{"formula": "triclinic C24H32Lu2O22", "sg": "P-1", "xc": "r2SCAN+rVV10", "nearest neighbours (H–O) [Å]": 0.97, "nearest neighbours (H–C) [Å]": 1.08, "nearest neighbours (C–O) [Å]": 1.25, "nearest neighbours (C–C) [Å]": 1.38, "nearest neighbours (Lu–O) [Å]": 2.19}
{"formula": "cubic TiFeNiSn", "sg": "F-43m", "xc": "HSE06", "calculated band gap [eV]": 0.00}
{"formula": "V3W(PO4)6", "sg": "P1", "xc": "r2SCAN+U", "formation energy [eV/atom]": -2.43}
{"formula": "monoclinic Sc2Ta2C3", "sg": "C2/m", "xc": "r2SCAN", "formation energy [eV/atom]": -0.73}